Computed values

crystal & symmetry & theory & electron effective mass [m_e] \\
\hline
BiHAt2 & P63/mmc & r2SCAN+D3(BJ) & 0.22 \\